DFT results

- gallium arsenide (GaAs) in F-43m, Ca_Ga at the ESF on the (111) plane, in the q = -1 charge state: r2SCAN (VASP) net atomic charge of Ca from Bader analysis, site nearest the fault plane 1.4 e, distance from Ca on the site closest to the fault plane to its nearest As neighbor 2.735 Å, off-site shift Δr(Ca) at the site closest to the fault 0.16 Å, Bader charge on Ca in the bulk-like region far from the fault 1.4 e, distance from Ca to its nearest As neighbor in the bulk-like region far from the fault 2.729 Å, Ca off-site displacement (far from the fault plane) 0.04 Å